Simulation summary

Sc4SiS2 (Cmcm)
functional: r²SCAN
bulk elastic modulus: 95 GPa

BiTcO₅ (P1̄)
functional: r²SCAN
bulk elastic modulus: 20 GPa